Mo3Si4O8S6 [P-62m]
functional: r²SCAN+rVV10
ΔHf: -2.13 eV atom⁻¹

RuTa2O6 [P42/mnm]
functional: r²SCAN
ΔHf: -2.52 eV atom⁻¹

GaTh3N5 [Pnma], spin polarisation off
functional: r²SCANh
ΔHf: -1.48 eV atom⁻¹

Ba3ZrSnO6 [R-3c]
functional: r²SCAN
ΔHf: -2.77 eV atom⁻¹

Tl2Mg2O5 [P63/mmc]
functional: r²SCAN
ΔHf: -1.60 eV atom⁻¹

Sr2HfTiO6 [I4/m]
functional: r²SCAN+rVV10
ΔHf: -3.61 eV atom⁻¹

B-Ta2O5 [C2/c]
functional: r²SCANh
ΔHf: -3.10 eV atom⁻¹
measured: Ta2O5 (β): formation enthalpy -489 kcal/mol (powder, 298.15 K, combustion bomb calorimetry)

MgSnTeO6 [P42nm]
functional: r²SCAN
ΔHf: -1.83 eV atom⁻¹

Mg5Zn3Se16 [R-3]
functional: r²SCAN+rVV10
ΔHf: -0.79 eV atom⁻¹

Cs2LiTaO4 [Pca21]
functional: PBE0
ΔHf: -2.35 eV atom⁻¹

low cristobalite (silicon(IV) oxide)
functional: r²SCAN
ΔHf: -3.02 eV atom⁻¹
measured: formation enthalpy -909.5 kJ/mol (α-cristobalite, 298 K)

CuAuAs2Te2 [Cc]
functional: r²SCAN+rVV10
ΔHf: -0.02 eV atom⁻¹

Ti4C3N [R-3m]
functional: r²SCAN
ΔHf: -1.25 eV atom⁻¹

Li2CaSnGeTe3Se [R3m]
functional: HSEsol
ΔHf: -0.91 eV atom⁻¹

Li2CaAs [R3m]
functional: r²SCAN
ΔHf: -0.79 eV atom⁻¹

Tm5H4F11 [P-3m1]
functional: r²SCAN
ΔHf: -3.39 eV atom⁻¹

Ac2BeO4 [P21/c]
functional: r²SCAN
ΔHf: -3.42 eV atom⁻¹

MgCo(CO3)2 [R-3]
functional: r²SCAN+U
ΔHf: -1.91 eV atom⁻¹

ScRuNOF6 [Aea2]
functional: optB86b-vdW
ΔHf: -2.41 eV atom⁻¹

Th2N2S [P-3m1]
functional: HSE
ΔHf: -2.16 eV atom⁻¹

BiSbAsTe3SI [R3m]
functional: rev-vdW-DF2
ΔHf: -0.19 eV atom⁻¹

Pm2GeO5 [P21/c]
functional: r²SCAN
ΔHf: -3.10 eV atom⁻¹

Ag2ZnI4 (silver zinc iodide) [I-4]
functional: r²SCAN+rVV10
ΔHf: -0.44 eV atom⁻¹

defect chalcopyrite CdAl2Te4 [I-4]
functional: r²SCAN+rVV10
ΔHf: -0.55 eV atom⁻¹